Calculated properties

[r²SCAN+rVV10] LiCoTaS3 [P3m1]: heat of formation = -1.09 eV per atom
[DFT (r2SCAN)] Nb₆Mn₆Zn₂GeSi₃ [P6̄, hexagonal]: heat of formation = -0.39 eV per atom
[DFT (r2SCAN)] NaAlTe₂ [I4̄2d, tetragonal]: heat of formation = -0.84 eV per atom
[r²SCAN+rVV10] HfSbPS₆ [P1̄, triclinic]: heat of formation = -0.75 eV per atom
[r²SCAN+rVV10] MoAgAsS [P3m1, trigonal]: heat of formation = -0.40 eV per atom
[r²SCAN+rVV10] Bi2NiSiS6 [P21/c]: heat of formation = -0.48 eV per atom
[r²SCAN+rVV10] Bi₂PtO₆ [C2/c, monoclinic]: heat of formation = -0.98 eV per atom
[r²SCAN+rVV10] Fe₄CoNiPd₂Al₈ [I4/mmm, tetragonal]: heat of formation = -0.48 eV per atom
[HSEsol] Ag3VO4 [P212121]: heat of formation = -1.10 eV per atom
[DFT (r2SCAN)] LiY [Fd3̄m, cubic]: heat of formation = 0.34 eV per atom
[r²SCAN+U+rVV10] GaSnF7 [P-1]: heat of formation = -2.75 eV per atom
[r²SCAN+U] Li5CoO4 [Aea2]: heat of formation = -1.85 eV per atom
[r²SCAN+rVV10] BaIn₂BiSb [P3̄m1, trigonal]: heat of formation = -0.59 eV per atom
[SCAN] LiNbN₂ [R3̄m, rhombohedral]: heat of formation = -1.11 eV per atom
[DFT (r2SCAN)] BiGaO₃ [R3̄, rhombohedral]: heat of formation = -1.64 eV per atom
[DFT (r2SCAN)] Cu2Cd2O5 [I41/amd]: heat of formation = -0.83 eV per atom
[DFT (r2SCAN)] NaAuHfO₃ [Pmma, orthorhombic]: heat of formation = -2.13 eV per atom
[r²SCAN+U] TiV₂O₆ [P4₁2₁2, tetragonal]: heat of formation = -2.71 eV per atom
[r²SCAN+rVV10] Sn₄As₂Se [P4/nmm, tetragonal]: heat of formation = -0.14 eV per atom
[r²SCAN+U] TaWO₅ [P2₁/m, monoclinic]: heat of formation = -2.61 eV per atom
[r²SCAN+rVV10] CdPd₃Te₄ [C2/m, monoclinic]: heat of formation = -0.30 eV per atom
[r²SCAN+rVV10] La2SiN2S2 [P-1]: heat of formation = -1.88 eV per atom
[DFT (r2SCAN)] W₂NiCu [P1̄, triclinic]: heat of formation = 0.06 eV per atom
[DFT (r2SCAN)] Ti₅Si₂C₃ MAX phase: heat of formation = -0.90 eV per atom